Simulation summary

When langasite-type BNGS is calculated with PBEsol, the k²_max (thickness-shear mode) is 4.8 %, the largest thin-film transverse piezoelectric coefficient e31,f is 0.70 C/m² and the maximum energy harvesting figure of merit e31,f²/ε is 4.2 GPa.

We ran r2SCAN on potassium hexafluorostannate (P31c) and found that its k²_max (thickness-shear mode) is 1.1 %.

We ran r2SCAN on CaHAsO4 (P1) and found that its k²_max (thickness-shear mode) is 0.9 %, its largest thin-film transverse piezoelectric coefficient e31,f is 0.15 C/m² and its maximum energy harvesting figure of merit e31,f²/ε is 0.3 GPa.

When Na2Sr2Ti4VSi2O16(PO4) (C2) is calculated with r2SCAN, the k²_max (thickness-shear mode) is 18.5 %, the largest thin-film transverse piezoelectric coefficient e31,f is 2.76 C/m² and the maximum energy harvesting figure of merit e31,f²/ε is 15.1 GPa.

When Li2WO4·H2O (P21) is calculated with PBEsol, the k²_max (thickness-shear mode) is 12.5 %, the largest thin-film transverse piezoelectric coefficient e31,f is 0.37 C/m² and the maximum energy harvesting figure of merit e31,f²/ε is 2.7 GPa.

When K2TiO2F2 (Fmm2) is calculated with r2SCAN+rVV10, the k²_max (thickness-shear mode) is 92.0 %.

We ran PBEsol on lithium calcium silicate (Pc) and found that its k²_max (thickness-shear mode) is 35.8 %, its largest thin-film transverse piezoelectric coefficient e31,f is 1.33 C/m² and its maximum energy harvesting figure of merit e31,f²/ε is 19.0 GPa.

We ran PBEsol on Na2ZnGeS4 (C2) and found that its k²_max (thickness-shear mode) is 16.6 %, its largest thin-film transverse piezoelectric coefficient e31,f is 0.83 C/m² and its maximum energy harvesting figure of merit e31,f²/ε is 7.2 GPa.

We ran LDA on Li2HgCl4 (I-42m) and found that its k²_max (thickness-shear mode) is 21.9 %, its largest thin-film transverse piezoelectric coefficient e31,f is 0.49 C/m² and its maximum energy harvesting figure of merit e31,f²/ε is 3.5 GPa.

We ran r2SCAN on calcium iodate (P21) and found that its k²_max (thickness-shear mode) is 28.1 %.

When Ac2TiGe2O9 (I222) is calculated with r2SCAN, the k²_max (thickness-shear mode) is 7.7 %, the largest thin-film transverse piezoelectric coefficient e31,f is 1.05 C/m² and the maximum energy harvesting figure of merit e31,f²/ε is 6.0 GPa.